Computed values

- Si3C (R3m), -3% uniaxial strain along [0001]: Tersoff (force field) (remark: without LO-TO splitting) highest optical phonon frequency at Γ 897 cm-1